Computed values

A Zn atom (bonded to 4 O; 3.84 Å from the defect) at interstitial H (charge -1; as H on metal; nearest metals Zn at 1.7 Å, In at 2.0 Å, Zn at 2.1 Å, Ga at 2.7 Å and Ga at 3.4 Å) in amorphous InGaZnO4 (cooled at 270 K/ps) was studied in LAK on r²SCAN geometries (remark: such values missed their lab check; a learned potential made the glass; usually not the lowest form at this charge), where its quadrupole coupling C_Q of ⁶⁷Zn equals 26.8 MHz.